Calculated properties

| formula | theory | remark | result |
|---|---|---|---|
| CsCl-type NdZn (100) on top of monoclinic HfZrO4 (001) [ferroelectric hafnia (100)] | r2SCAN+rVV10 | this method failed a lab check: work of separation | separation work 2.51 J/m² |
| tetragonal MnF2 (100) on top of tetragonal InGaP2 (100) [zincblende (110)] | r2SCAN+rVV10 | - | separation work 0.55 J/m²; closest atomic contact across the interface 1.90 Å; dipole-induced potential shift at the interface 0.79 eV |
| triclinic HfZrO4 (001) [baddeleyite (001)] on top of tetragonal Ba3SiO5 (001) | r2SCAN+rVV10 | - | separation work 1.65 J/m²; closest atomic contact across the interface 1.90 Å; dipole-induced potential shift at the interface 3.43 eV |
| cubic Ge (110) on top of tetragonal ZnSnP2 (110) | r2SCAN+rVV10 | - | separation work 2.19 J/m²; minimum atom–atom separation across the interface 2.35 Å; dipole-induced energy shift at the interface 0.01 eV |
| trigonal Se (10-10) on top of cubic Xe (111) | r2SCAN+rVV10 | - | separation work 0.14 J/m²; closest atomic contact across the interface 3.88 Å; dipole-induced potential shift at the interface 0.08 eV |
| face-centered cubic Ag (100) on top of orthorhombic Sb2S3 (100) | r2SCAN+rVV10 | this method failed a lab check: work of separation | separation work 0.67 J/m² |
| L21 Co2FeAl (100) on top of tetragonal Zn3P2 (001) | r2SCAN+rVV10 | this method failed a lab check: work of separation | separation work 2.98 J/m² |
| R32 Ni3S2(01-12) on R3m RbIO3(11-20) | r2SCAN+rVV10 | this method failed a lab check: work of separation | separation work 0.49 J/m² |
| tetragonal Nb3Si2 (100) on top of α-Ta (110) | r2SCAN+rVV10 | - | separation work 4.17 J/m²; closest atomic contact across the interface 2.48 Å; ΔΦ (film relative to the substrate) -1.53 eV |
| rhombohedral BiFeO3 (11-20) on top of cubic SiGe (110) | r2SCAN+rVV10 | - | separation work 2.63 J/m²; closest atomic contact across the interface 1.66 Å; dipole-induced potential shift at the interface -0.54 eV |
| NiAl (110)/B-terminated W2B (001) | r2SCAN+rVV10 | - | ideal work of separation (W_sep) 3.59 J/m²; W_ad (capped at 2γ_metal) 3.59 J/m²; equilibrium contact angle 37 °; film–substrate separation 1.58 Å |
| bilayer Nb3Cl8 | r2SCAN+rVV10 | - | interfacial work of separation 0.231 J/m²; shear stiffness K_s 12.3 GPa/nm; van der Waals gap (nucleus to nucleus) 2.955 Å |